Computed values

## KNiInF₆ [#74]
PBE+U results
magnetic moment per atom: 0.00 μ_B/atom

## copper metastannate [#148], lattice fixed to that of MnSnO₃
DFT-LDA results
magnetic moment per atom: 0.00 μ_B/atom

## CrAl₃O₆ [#146], at p = 1.5 GPa
SCAN results
magnetic moment per atom: 0.30 μ_B/atom

## TaVS₅ [#25], at p = 9 GPa
GGA-PBE results
magnetic moment per atom: 0.03 μ_B/atom

## WVS₂Te₂ [#156], biaxially strained by +1.5% in the (0001) plane
PBE+D3(BJ) results
magnetic moment per atom: 0.12 μ_B/atom

## NiMn2SnO6 [R3], -1.5% biaxial strain in the (0001) plane
MS2 results
magnetic moment per atom: 0.60 μ_B/atom

## CuAu-I-type PtMn
BLYP results
magnetic moment per atom: 0.00 μ_B/atom

## Be₁₂V [#139]
GGA-PBEsol results
magnetic moment per atom: 0.03 μ_B/atom

## Ta2Fe2O6F [Imma]
PBE+U results
magnetic moment per atom: 0.00 μ_B/atom

## H2CoO2 [Cm], on the lattice of H2CdO2
GGA-PBEsol results
magnetic moment per atom: 0.60 μ_B/atom

## MnFeNi6 [P4/mmm], -1.2% biaxial strain in the (110) plane
GGA-PBE results
magnetic moment per atom: 1.26 μ_B/atom

## RhCo3Pt [R3m], +0.8% biaxial strain in the (0001) plane
GGA-PBEsol results
magnetic moment per atom: 1.18 μ_B/atom

## face-centered cubic nickel
optB86b-vdW results
magnetic moment per atom: 0.64 μ_B/atom
experiment: saturation moment per atom 0.6 μB (fcc)

## VFeO₃ [#148]
r²SCAN results
magnetic moment per atom: 0.60 μ_B/atom
experiment: VFeO3 (phase not stated): saturation moment per atom 0.03 μB (4.2 K, at 11 kG, weak net moment, vibrating coil magnetometer)

## RhCu [#51]
GGA-PBEsol results
magnetic moment per atom: 0.35 μ_B/atom

## HfVO4 [P-4m2]
GGA-PBE results
magnetic moment per atom: 0.17 μ_B/atom

## ZrNbCrN₃ [#44]
optB88-vdW results
magnetic moment per atom: 0.35 μ_B/atom

## Ta₃VS₁₀ [#99]
r²SCAN results
magnetic moment per atom: 0.07 μ_B/atom

## FeCo2Pt [Pmm2], +1.6% uniaxial strain along [010]
GGA-PBEsol results
magnetic moment per atom: 1.56 μ_B/atom

## CoCu₂Al₂ [#160]
MS2 results
magnetic moment per atom: 0.28 μ_B/atom

## TiSiCSn [#25]
revPBE results
magnetic moment per atom: 0.32 μ_B/atom

## trinickel tellurate [#146]
PBE+U results
magnetic moment per atom: 0.20 μ_B/atom

## Sr₂TiRuO₆ [#123]
GGA-PBE results
magnetic moment per atom: 0.07 μ_B/atom

## ordered Zr₀.₅Ti₀.₅Cu [#99]
r²SCAN results
magnetic moment per atom: 0.45 μ_B/atom